Simulation summary

Calculations on the (10-11) surface of Li2Te (space group P63/mmc) with DFT-r2SCAN (remark: perhaps lowered by a distortion) yield a surface energy of 0.4 J/m².

Calculations on a (101)-oriented surface of Li<sub>2</sub>In(HPO<sub>4</sub>)(PO<sub>4</sub>) (space group P2<sub>1</sub>) with DFT-r2SCAN yield a surface energy of 0.7 J/m².

With r²SCAN+rVV10, we obtain for a (21-1)-oriented surface of silicon chloride trifluoride (SiClF<sub>3</sub>) (space group P2<sub>1</sub>) a surface energy of 0.1 J/m².

With r²SCAN+rVV10, we obtain for the Ca<sub>5</sub>Sb<sub>3</sub>(11-22) surface (space group P6<sub>3</sub>/mcm) a surface energy of 0.8 J/m².

Calculations on the monoclinic aluminum orthoniobate(001) surface with DFT-r2SCAN yield a surface energy of 0.9 J/m².

With DFT-r2SCAN, we obtain for the Al<sub>2</sub>IrO<sub>6</sub>(110) surface (space group P4<sub>2</sub>/mnm) a surface energy of 1.0 J/m².

With r²SCAN+rVV10, we obtain for the Na<sub>2</sub>PdS<sub>2</sub>(010) surface (space group Cmc2<sub>1</sub>) a surface energy of 0.7 J/m².

Calculations on the Ti<sub>5</sub>Ga<sub>2</sub>C<sub>3</sub>(01-15) surface (space group R-3m) with DFT-r2SCAN yield a surface energy of 2.2 J/m².

With DFT-r2SCAN, we obtain for a (211)-oriented surface of ye'elimite (tetracalcium trialuminate sulfate) (space group I-43m) a surface energy of 1.3 J/m².

With DFT-r2SCAN, we obtain for a (001)-oriented surface of molybdenum digermanide (MoGe<sub>2</sub>) (space group Pnma) a surface energy of 1.7 J/m².

Calculations on the ScMoSi(102) surface (space group Pnma) with DFT-r2SCAN yield a surface energy of 2.2 J/m².

Calculations on the DyPt₂Si₂ (102) surface (space group No. 139) with DFT-r2SCAN yield a surface energy of 1.3 J/m².

With r²SCAN+rVV10, we obtain for the HgCd<sub>2</sub>Se<sub>2</sub>S(100) surface (space group Cmc2<sub>1</sub>) a surface energy of 0.4 J/m².

With DFT-r2SCAN, we obtain for the Mg<sub>6</sub>MnO<sub>8</sub>(210) surface (space group Fm-3m) a surface energy of 1.9 J/m².

With DFT-r2SCAN, we obtain for the Fe<sub>3</sub>Pt<sub>4</sub>Al(111) surface (space group P4/mmm) a surface energy of 2.0 J/m².

With DFT-r2SCAN, we obtain for the AgSn<sub>2</sub>Te<sub>3</sub>(01-13) surface (space group P-3m1) a surface energy of 0.3 J/m².

Calculations on the ZnGaAsS(010) surface (space group Pmn2<sub>1</sub>) with r²SCAN+rVV10 yield a surface energy of 0.6 J/m².

With r²SCAN+rVV10, we obtain for the Ag<sub>3</sub>BiTe<sub>4</sub>(11-1) surface (space group C2/m) a surface energy of 0.5 J/m².

With DFT-r2SCAN, we obtain for the TaMo<sub>7</sub>(112) surface (space group Immm) a surface energy of 3.2 J/m².

With r²SCAN+rVV10, we obtain for the Mg<sub>2</sub>HgTe<sub>2</sub>Se(310) surface (space group Cmc2<sub>1</sub>) a surface energy of 0.4 J/m².

With r²SCAN+rVV10, we obtain for the Fe<sub>2</sub>AuGaTe<sub>4</sub>(102) surface (space group I-42m) a surface energy of 0.4 J/m².

Calculations on the Mn<sub>3</sub>Fe(012) surface (space group Pmmm) with DFT-r2SCAN yield a surface energy of 1.9 J/m².

With DFT-r2SCAN, we obtain for the (001) surface of Hf2CoIn (space group C2/m) (no spin) a surface energy of 1.4 J/m².

With DFT-PBEsol, we obtain for the (001) surface of Li4RuH5 (space group I4/m) a surface energy of 0.7 J/m².

Calculations on the Ni<sub>2</sub>Rh<sub>7</sub>(10-10) surface (space group P-31m) with DFT-r2SCAN yield a surface energy of 2.5 J/m².

Calculations on the (510) surface of Pd7Au3 (space group C2/m) with DFT-r2SCAN yield a surface energy of 1.4 J/m².

With r²SCAN+rVV10, we obtain for the NdPt<sub>2</sub>In<sub>7</sub>(100) surface (space group I4/mmm) a surface energy of 1.2 J/m².

With DFT-r2SCAN, we obtain for the ordered Sr<sub>0.5</sub>Ca<sub>0.5</sub>P(11-22) surface (space group P-62m) (remark: may be polar) a surface energy of 0.9 J/m².

With DFT-r2SCAN, we obtain for a (10-1)-oriented surface of scandium zirconate (Sc<sub>4</sub>Zr<sub>3</sub>O<sub>12</sub>) (space group P-1) a surface energy of 1.2 J/m².

Calculations on the AlSiCN(101) surface (space group Pmm2) with r²SCAN+rVV10 (remark: may be polar) yield a surface energy of 2.7 J/m².

With r²SCAN+rVV10, we obtain for the Ge<sub>3</sub>Te<sub>4</sub>(01-15) surface (space group R-3m) a surface energy of 0.4 J/m².

With DFT-r2SCAN, we obtain for the (100) surface of LiGeBO4 (space group I-4) a surface energy of 1.7 J/m².